Calculated properties

SrAl2Po4 (I422) / rev-vdW-DF2 / average volume per atom 36.4 A^3/atom
InAlPSb (Pmm2), at 3 GPa / r2SCAN / average volume per atom 26.1 A^3/atom
SrZn2InGa (I4mm) / PBEsol / average volume per atom 21.5 A^3/atom
Ba4ZrSnO8 (Cmmm, no. 65) / PET-OMat-S (machine-learned potential) / average volume per atom 17.2 A^3/atom
LaY3Se8 (Cm, no. 8) / r2SCAN / average volume per atom 27.6 A^3/atom
ordered AuIn0.5Ga0.5Se2 (I-42m, no. 121) / LDA / average volume per atom 25.0 A^3/atom
Ga2AlB2P5 (Cm, no. 8) / r2SCAN / average volume per atom 16.6 A^3/atom
ScGaAlN3 (Imm2, no. 44), pressurized to 7.5 GPa / PET-OMAD-S (machine-learned potential) / average volume per atom 9.4 A^3/atom
GaAl2P2Sb (I-4m2) / r2SCAN / average volume per atom 23.2 A^3/atom
ScW2Al4 (I4/mmm) / WC / average volume per atom 16.4 A^3/atom
Ba2MgS2Cl2 (I4/mmm) / r2SCAN / average volume per atom 27.8 A^3/atom
InAl6Sb7 (R3m) / PET-OMat-S+D3(BJ) (machine-learned potential) / average volume per atom 29.9 A^3/atom
ordered In0.6Ga0.4As (R3m, no. 160), (0001) biaxial strain, ε = +1.5% / r2SCAN / average volume per atom 26.8 A^3/atom
Gd3Na2InS6 (C2/m, no. 12) / PBEsol / average volume per atom 23.7 A^3/atom
V3Zn6AlGa2 (C2/m, no. 12) / PET-OMat-S (machine-learned potential) / average volume per atom 14.2 A^3/atom
TaNi2Si2 (I4/mmm, no. 139) / LDA / average volume per atom 12.3 A^3/atom